Calculated properties

r2SCAN ΔSCF on r2SCAN+rVV10 geometries predicts that a C atom (in CH3; bonded to 3 H, and to 3 Co of the surface) of the adsorbed product of the step InMe3 → InMe2* + Me* on Co(0001) (clean surface) (at a coverage of 1.19/nm²) (remark: not checked against measurements; the product may have lower forms) has an E_B(C 1s) + Φ(adsorbate-free surface) − E_B(C 1s, C bonded to 3 H and In in gas-phase InMe3) of -0.59 eV, an initial-state part of the C 1s shift (relative to C bonded to 3 H and In in gaseous InMe3, after adding the adsorbate-free surface's work function) of 2.17 eV and a final-state (screening) part of the C 1s shift (relative to C bonded to 3 H and In in gaseous InMe3, after adding the adsorbate-free surface's work function) of -2.76 eV.
HSE06 ΔSCF on r2SCAN geometries gives Be on C's site in 4H-SiC (space group P63mc) (4H polytype, charge +4, on the C site with 4 Si at 1.89 Å, atom: C with 1 Be at 1.83 Å and 4 Si at 1.86 to 2.00 Å, 1.8 Å from the defect) (remark: such values missed their lab check) a C 1s core-level shift relative to the same site in the perfect crystal of 2.46 eV and a C 1s BE shift referenced to the mean over C sites in the pristine host of 2.44 eV.
r2SCAN ΔSCF gives a defect pair of C at the B position and a missing B atom in h-boron nitride (space group P63/mmc) (at the measured lattice, charge -2, atom: C with 3 N at 1.28 to 1.43 Å, part of the defect) (remark: such values missed their lab check; less sure, as charge may have moved towards the hole) a ΔE_B(C 1s) relative to C_N (q = -1) of 6.41 eV and a final-state contribution to the C 1s core-level shift relative to C on the N site in charge state -1 of 0.19 eV.
PBEsol ΔSCF on r2SCAN+rVV10 geometries predicts that a C atom (bonded to 3 H and Si; one of 2 alike) of intact adsorbed SiH2Me2 on Cu(111) (clean surface) (at a coverage of 1.14/nm²) (remark: not checked against measurements) has a core-level C 1s binding-energy shift (relative to C bonded to 3 H and Si in gaseous SiH2Me2, after adding the adsorbate-free surface's work function) of -1.25 eV.
r2SCAN ΔSCF on r2SCAN+rVV10 geometries predicts that a C atom (bonded to N and 2 C) of intact adsorbed aniline on bare bixbyite In2O3(111) (coverage 0.56 per nm²) (remark: not checked against measurements) has a C 1s core-level shift relative to C bonded to N and 2 C in gas-phase aniline of 0.43 eV, an initial-state part of the C 1s shift (relative to C bonded to N and 2 C in gaseous aniline) of 1.78 eV and a final-state (screening) part of the C 1s shift (relative to C bonded to N and 2 C in gaseous aniline) of -1.35 eV.
HSE06 ΔSCF on r2SCAN+rVV10 geometries gives a C atom (in a molecule with no bond to the surface; bonded to 2 C and Si) of intact adsorbed SiPh(OMe)3 on β-Si3N4 (0001) with surface densities of 6.0 nm⁻² for NH2 and 6.0 nm⁻² for NH (at a coverage of 0.67/nm²) (remark: not checked against measurements; less sure, as electrons probably drifted into a level that the hole pulls down) a core-level C 1s binding-energy shift (relative to C bonded to 2 C and Si in gaseous SiPh(OMe)3) of -0.71 eV.
r2SCAN ΔSCF on r2SCAN+rVV10 geometries predicts that a C atom (in C2H6N; bonded to 3 H and N; one of 2 alike) of the adsorbed product of the step Hf(NMe2)4 → Hf(NMe2)3* + NMe2* on bare InP(110) (coverage 0.68 per nm²) (remark: not checked against measurements; the product may have lower forms) has a C 1s binding-energy shift relative to gas-phase Hf(NMe2)4 (C bonded to 3 H and N), averaged over 8 atoms of this kind of -1.32 eV, an initial-state effect on the C 1s CLBE shift, referenced to C bonded to 3 H and N in Hf(NMe2)4 vapor, mean over 8 such atoms of 0.22 eV and a final-state (screening) contribution to the C 1s core-level shift relative to C bonded to 3 H and N in gaseous Hf(NMe2)4, a mean over 8 such atoms of -1.54 eV.
r2SCAN ΔSCF on r2SCAN+rVV10 geometries gives a C atom (bonded to H, 2 C and Zr; one of 5 alike) of intact adsorbed ZrCp(NMe2)3 on clean RuAl(110) surface (at a coverage of 1.00/nm²) (remark: not checked against measurements; the hole is probably overscreened in this small cell; a charge-transfer final state, so the main line may lie higher) a core-level C 1s binding-energy shift (relative to C bonded to H, 2 C and Zr in gaseous ZrCp(NMe2)3, after adding the adsorbate-free surface's work function) of -0.12 eV.